formula; space group; case; theory; remark; result; experimental value
Ba₂Sr₃In₅Sn; #187; neutral Sn on the In site (10-fold site), 33-atom supercell, elemental reference states; hybrid DFT (HSE06); doubtful: it includes the strain energy of another functional's geometry; formation energy -0.27 eV; -
TaMo₃Se₇Cl; #8; far configuration; MS0; -; density of electronic states g(E) within roughly 0.4 eV on either side of the Fermi level 0.302 states/eV per atom; -
InSb₂; #191; -; r2SCAN+rVV10; -; mean atomic volume 27.5 A^3/atom; -
ErOs2Si2; I4/mmm; -; hybrid DFT (HSE06); -; theoretical band gap 0.00 eV; -
CsGeBiBr6; P312; -; HSE12s; -; theoretical Eg (direct) 3.528 eV; -
Sb2S3; P-1; sheet, 1 layer; rVV10; -; cleavage energy 0.36 J/m2; -
(100)-oriented InP surface; #136; 10.8 Å slab; DFT-LDA; -; EA 4.37 eV; InP (F-43m): electron affinity = 4.3 eV ((100) face, cleaned and annealed surface, UV photoemission)
matlockite-type PbFI; -; nanosheet, layer count 2; vdW-DF-cx; -; theoretical Eg (direct) 1.913 eV; -